Calculated properties

crystal & case & method & remark & net growth per cycle (GPC) of Rh at 200 °C [atoms/nm²] \\
\hline
thermal ALD of Rh on Rh(111) from Rh(MeCp)(chd), then N2O & doses: 10 Pa for 2 s then 100 Pa for 10 s, with 5 s purges, chd: 1,3-cyclohexadiene & a mean-field microkinetic model on optB88-vdW//rev-vdW-DF2 (worse than guessing on published processes) & this model missed its lab check; the model has no sink for the precursor's carbon, so any that stays limits growth; self-limited growth, with solid C favoured & 0.83 \\